First-principles data

wurtzite GaN in P63mc, nickel at the gallium position (Ni_Ga), net spin 3 μB at charge 0 and 2 μB at charge -1 / DD-r²SCAN (remark: such values missed their lab check) / relaxation energy (charge 0, from the geometry of charge -1): 0.56 eV / Huang Rhys factor (charge 0, from the geometry of charge -1): 8.9 / effective phonon energy (charge 0, along the 0/-1 configuration coordinate): 57 meV / relaxation energy (charge -1, from the geometry of charge 0): 0.57 eV / Huang Rhys factor (charge -1, from the geometry of charge 0): 9.4 / effective phonon energy (charge -1, along the 0/-1 configuration coordinate): 55 meV